First-principles data

delafossite LaCuO2 (space group R-3m)
functional: r2SCAN, Reuss's bound at 300 K
Reuss bulk modulus KR at room temperature (r2SCAN): 105 GPa
measured: bulk modulus 154 GPa (delafossite, rhombohedral, powder, high-pressure XRD)

ScTeI (space group P21/m)
functional: r2SCAN+D4
magnetic moment: 0.0 μB per atom

TaRh2B2 (space group P3_1), pair: Rh Ta
functional: a learned potential, in random cells that it relaxed and DFT didn't
E_ord (MLIP): 207 meV per atom

WMo2Se6 (space group P3m1)
functional: r2SCAN+D4
magnetic moment: 0.0 μB per atom

Ti2In5 (space group Cmmm)
functional: r²SCAN
remark: the magnetic order is undecided
maximum atomic magnetic moment μ_max: 0.54 μB
magnetic polarization J: 0.00 T
magnitude of the spin polarization at the Fermi level: 0.0 %
magnetic energy difference ΔE = E_other − EFM (lowest-energy other order): -3 meV per magnetic atom

K3AgSe2 (space group R-3c)
functional: r2SCAN+rVV10
ρ: 3.09 g cm⁻³
decomposition energy (negative if stable): 7 meV per atom
E_coh: 2.93 eV per atom

BaCd (space group Pm-3m)
functional: r2SCAN, from the optical spectrum
plasma frequency ωp of the free electrons: 4.60 eV

AlRhO3 (space group R3c)
functional: r²SCAN
ρ: 6.18 g cm⁻³
E_coh: 5.59 eV per atom

Ba2Hg (space group I4/mmm)
functional: r²SCAN
enthalpy of formation: -0.4 eV per atom

SrB2C2 (space group I4/mcm)
functional: r²SCAN
calculated Eg (direct): 0.79 eV

ScVGeH (space group I4/mmm)
functional: phonons alone in PBEsol, at 300 K
300 K mean free path of conduction electrons: 7.8 nm

CaAu2 (space group I4/mmm)
functional: GGA-PBE
enthalpy of formation: -0.7 eV per atom

Th2MgTe (space group Fm-3m)
functional: GGA-PBEsol
atomic volume: 28 Å3/atom

Li3SnSb3Te7 (space group R3)
functional: r2SCAN with spin-orbit coupling
energy gap from the r2SCAN meta-GGA with spin-orbit interaction: 0.35 eV

ScIr2Zn (space group Fm-3m)
functional: r²SCAN
atomic volume: 15 Å3/atom

CuGaGe2P4 (space group I-4)
functional: r²SCAN
clamped-ion dielectric permittivity ε(∞): 12.69

BaCo6Ni6B6 (space group R-3m)
functional: r²SCAN
ρ: 7.77 g cm⁻³
decomposition energy (negative if stable): 40 meV per atom
E_coh: 5.24 eV per atom
total density of states (TDOS) at EF: 0.60 per eV per atom

CsPHF5 (space group P1)
functional: HSE06
calculated Eg (direct): 9.41 eV

MnGaH3 (space group Pm-3m)
functional: r²SCAN
magnetic moment: 0.8 μB per atom

Rb2Cd3O4 (space group C2/c), temperature: 300
functional: r²SCAN
lattice thermal conductivity along the most conductive direction at room temperature (BTE, r2SCAN): 1.18 W/(m K)
isotropic average of the lattice thermal conductivity tensor at room temperature without isotopic disorder (phonon Boltzmann equation, r2SCAN meta-GGA): 0.91 W/(m K)
Γ_4ph/Γ_total of heat-carrying phonons at room temperature (r2SCAN, BTE): 16 %
phonon mean free path at 50% cumulative lattice thermal conductivity at room temperature (BTE, r2SCAN): 3.4 nm

isokite (CaMg(PO4)F)
functional: r²SCAN
remark: without LO-TO splitting
ω_max(Γ): 1067 cm⁻¹

TbMn2Si2 (space group I4/mmm)
functional: GGA-PBEsol
ρ: 7.10 g cm⁻³
total density of states (TDOS) at EF: 0.51 per eV per atom

MgAl2Te2S2 (space group R-3m)
functional: r²SCAN
lightest principal electron mass: 0.27 m₀
electron effective mass in the heaviest direction: 2.08 m₀
DOS effective mass of electrons mde: 1.87 m₀
interband spacing to the next-higher band at the electron band edge: 0.16 eV
smallest vertical gap to the next band up among states near the conduction band edge: 0.12 eV
mh* along the lightest direction: 0.75 m₀

NbZnAl2 (space group P4/mmm)
functional: r²SCAN
calculated band gap: 0.0 eV